* Zn on Hf's site near the interface of amorphous HfO2 on amorphous In3GaZn2O8, 2.5 Å into the amorphous HfO2 from interface 2, at a site bonded to 7 O: hybrid DFT (HSE06) (remark: one site in one model; a metastable level; includes a wider rearrangement of the stack; involves a charge at which the stack's own anions bond to each other; this method missed its lab check; includes rebonding) mass-weighted distortion ΔQ (0/-1) 12.7 amu^½ Å